DFT results

1. LiCoAs (space group P4/nmm, tetragonal): r²SCAN DOS within ~0.2 eV of EF 0.663 states/eV per atom
2. MnNi2 (110) (space group I4/mmm, tetragonal), film thickness 7.5 Å: GGA-PBE DOS within ~0.2 eV of EF 1.107 states/eV per atom, spin polarization near EF -31.90 %, maximum site-projected spin moment 3.744 μB
3. cubic Mn3Ga (110) (space group Fm-3m, cubic), film thickness 6.0 Å: GGA-PBEsol (remark: not the ground state; doubtful) DOS within ~0.2 eV of EF 1.080 states/eV per atom, spin polarization near EF 8.73 %, maximum site-projected spin moment 2.603 μB
4. orthorhombic iron tetraboride: LDA DOS within ~0.2 eV of EF 0.338 states/eV per atom
5. calcium, (110) thin film, approximately 10 Å thick: r²SCAN DOS within ~0.2 eV of EF 1.234 states/eV per atom
6. TiCrC2 (space group R-3m, rhombohedral): GGA-PBEsol DOS within ~0.2 eV of EF 0.473 states/eV per atom, mean Fermi velocity ⟨vF⟩ 2.908 10⁵ m/s
7. Ge3C (11-20) (space group P-6m2, hexagonal), film thickness 3.6 Å: revPBE (remark: doubtful) DOS within ~0.2 eV of EF 0.387 states/eV per atom
8. Ta2WSi6 (001) (space group C222, orthorhombic), film thickness 19.7 Å: GGA-PBE DOS within ~0.2 eV of EF 0.483 states/eV per atom
9. RhCo (space group R-3m, rhombohedral): GGA-PBEsol DOS within ~0.2 eV of EF 1.518 states/eV per atom, mean Fermi velocity ⟨vF⟩ 3.462 10⁵ m/s, spin polarization near EF -29.12 %, maximum site-projected spin moment 1.856 μB
10. CoAgAl2 (110) (space group P4/mmm, tetragonal), film thickness 4.0 Å: LDA DOS within ~0.2 eV of EF 0.725 states/eV per atom
11. LaIrP (space group I41md, tetragonal): GGA-PBEsol DOS within ~0.2 eV of EF 0.595 states/eV per atom
12. lutetium nickel borocarbide (100) (space group I4/mmm, tetragonal), film thickness 5.1 Å: r²SCAN DOS within ~0.2 eV of EF 0.491 states/eV per atom
13. cubic zirconium nitride (001), film thickness 9.1 Å: LDA DOS within ~0.2 eV of EF 0.422 states/eV per atom
14. InAlNSb (11-20) (space group P3m1, trigonal), film thickness 9.7 Å: GGA-PBEsol DOS within ~0.2 eV of EF 0.119 states/eV per atom
15. BaSi2 (space group I41/amd): revPBE DOS within ~0.2 eV of EF 0.336 states/eV per atom
16. bcc indium (001), film thickness 5.6 Å: LDA+SOC (remark: doubtful: the k-mesh, or the interpolation on it, may be too coarse) DOS within ~0.2 eV of EF 0.588 states/eV per atom
17. Ru2CuAl6 (100) (space group C2/m, monoclinic), film thickness 4.2 Å: GGA-PBEsol DOS within ~0.2 eV of EF 0.516 states/eV per atom
18. TiW4 (space group C2/m, monoclinic): WC DOS within ~0.2 eV of EF 0.628 states/eV per atom
19. Ta3Ge2Si4 (001) (space group C222, orthorhombic), film thickness 19.9 Å: LDA DOS within ~0.2 eV of EF 0.533 states/eV per atom
20. FeNiB2 (space group Pmn21, orthorhombic): LDA (remark: doubtful) DOS within ~0.2 eV of EF 0.294 states/eV per atom
21. HfMoN2 (space group P-6m2), (11-20) surface, 3.6 Å film: GGA-PBEsol DOS within ~0.2 eV of EF 0.623 states/eV per atom
22. Ni2PAs (11-20) (space group P-6m2, hexagonal), film thickness 5.2 Å: GGA-PBEsol DOS within ~0.2 eV of EF 0.677 states/eV per atom
23. WC-type NbN (space group P-6m2), (11-20) surface, 7.3 Å film: GGA-PBEsol DOS within ~0.2 eV of EF 0.550 states/eV per atom
24. gray antimony (Sb): WC (remark: doubtful) DOS within ~0.2 eV of EF 0.064 states/eV per atom